Calculations on C on Si's site next to interstitial H in 3C-SiC (F-43m) (3C polytype, charge 0, spin 1/2, about C3v symmetry, nucleus: Si with 4 C at 1.87 to 1.95 Å, 3.06 Å from the atom with the most spin, mean of 6 alike) with hybrid DFT (HSE06) (remark: the isotropic part lacks core polarization) yield a ²⁹Si A-tensor principal component of least magnitude of -9.11 MHz, a ²⁹Si principal hyperfine coupling constant (intermediate in magnitude) of -9.80 MHz and a silicon-29 hyperfine interaction along the principal axis of strongest coupling of -15.2 MHz.
Calculations on a defect pair of boron at a substitutional site and selenium at a substitutional site in silicon (charge 0, spin 1/2, about Cs symmetry, nucleus: Si with 4 Si at 2.36 to 2.37 Å, 8.09 Å from the atom with the most spin) with hybrid DFT (HSE06) (remark: probably depends on the cell's size; the isotropic part lacks core polarization) yield a ²⁹Si A-tensor principal component of least magnitude of -13.7 MHz, a ²⁹Si principal hyperfine coupling constant (intermediate in magnitude) of -13.7 MHz and a silicon-29 hyperfine interaction along the principal axis of strongest coupling of -14.8 MHz.
With hybrid DFT (HSE06), we obtain for Se on N's site in beta-Si3N4 (P63/m) (charge +2, spin 1/2, on the N site with 3 Si at a mean 1.73 Å, about C3h symmetry, nucleus: Si with 4 N at 1.72 to 1.74 Å, 4.4 Å from the atom with the most spin, mean of 6 alike) (remark: the isotropic part lacks core polarization) a ²⁹Si A-tensor principal component of least magnitude of 0.23 MHz, a ²⁹Si principal hyperfine coupling constant (intermediate in magnitude) of 0.58 MHz and a silicon-29 hyperfine interaction along the principal axis of strongest coupling of 0.67 MHz.